Computed values

[DD-PBE0 on HSE06 geometries] silicon (Si), (H_i–C_Si) defect complex, charge 0, spin 1/2, about C3v symmetry, nucleus: Si with 4 Si at 2.35 to 2.36 Å, 5.68 Å from the atom with the most spin, mean of 3 alike (remark: the isotropic part lacks core polarization): A_iso(²⁹Si) = -24.7 MHz, ²⁹Si anisotropic hyperfine parameter b (with A∥ = a + 2b) = -2.30 MHz
[PBEsol on HSE06 geometries] β-Si3N4 (space group P63/m), C on Si's site next to C on Si's site, charge -1, spin 1/2, about C1 symmetry, nucleus: Si with 4 N at 1.63 to 1.80 Å, 2.98 Å from the atom with the most spin (remark: this charge is never the stable one; the isotropic part lacks core polarization): A_iso(²⁹Si) = -52.8 MHz, ²⁹Si anisotropic hyperfine parameter b (with A∥ = a + 2b) = -2.55 MHz
[DD-PBE0 on HSE06 geometries] 3C-SiC (space group F-43m), vacancy of C next to a vacancy of C, 3C polytype, charge +1, spin 1/2, about Cs symmetry, nucleus: Si with 4 C at 1.88 to 1.92 Å, 3.1 Å from the atom with the most spin, mean of 2 alike (remark: the isotropic part lacks core polarization): A_iso(²⁹Si) = -8.43 MHz, ²⁹Si anisotropic hyperfine parameter b (with A∥ = a + 2b) = -0.88 MHz